| crystal | space group | case | theory | result |
|---|---|---|---|---|
| SrKBr3 | No. 127 | fixed KSrCl3 cell | PBE | elastic constant C33 95.39 GPa; elastic constant C44 5.63 GPa; Poisson's ratio (Hill average) 0.396 |
| YHF2 | No. 123 | - | PBEsol | elastic constant C33 96.49 GPa; elastic constant C44 7.56 GPa; Poisson's ratio (Hill average) 0.313 |
| Zn3CdS4 | No. 156 | - | WC | elastic constant C33 149.5 GPa; elastic constant C44 21.46 GPa |
| SnMg2GeO6 | No. 146 | - | PBE | elastic constant C33 277.5 GPa; elastic constant C44 81.80 GPa; Poisson's ratio (Hill average) 0.268; longitudinal speed of sound in a polycrystal 7.208 km/s; transverse speed of sound in a polycrystal 4.056 km/s; elastic Debye temperature 608.1 K |
| Y2AlN3 | P-3m1 | at 10 GPa | r2SCAN | elastic constant C33 445.1 GPa; elastic constant C44 136.4 GPa |
| LiKS | No. 194 | - | PBE | elastic constant C33 38.99 GPa; elastic constant C44 17.47 GPa; Poisson's ratio (Hill average) 0.209; longitudinal speed of sound in a polycrystal 5.350 km/s; transverse speed of sound in a polycrystal 3.245 km/s; elastic Debye temperature 374.1 K |
| InCu2AlO4 | No. 164 | - | PBE | elastic constant C33 406.7 GPa; elastic constant C44 26.55 GPa; Poisson's ratio (Hill average) 0.347; longitudinal speed of sound in a polycrystal 5.952 km/s; transverse speed of sound in a polycrystal 2.879 km/s; elastic Debye temperature 418.6 K |
| tetragonal SiS2 | I-42d | - | PBE+D3(BJ) | elastic constant C33 55.81 GPa; elastic constant C44 40.11 GPa |